crystal & system & functional & remark & result \\
\hline
amorphous InZnO_x (In/Zn = 5/1) & In atom (bonded to 5 O at 2.08 to 2.22 Å), sample 7, generated by quenching, no defect introduced & HSE06 on r²SCAN geometries & such values missed their lab check, which had only other elements; a learned potential made the glass & ¹¹⁵In quadrupolar coupling constant C_Q -206 MHz \\
PSG with a 1:8 P:Si atomic ratio (modeled as Si$_{32}$P$_4$O$_{74}$) & reaction P-O + HBr → P-Br + H-O of one molecule with one P-O bond, 3 typical bonds, averaged & r²SCAN+rVV10 & this method missed its lab check on reaction energies; the glass is a bond-switching model & energy of reaction from the separated gas molecule and glass, negative when energetically favored 0.98 eV \\